DFT results

With GGA-PBEsol, we obtain for Li2Ga2O3Te [C2, No. 5] an average O-site bond length (4 nearest neighbors) of 1.932 angstrom.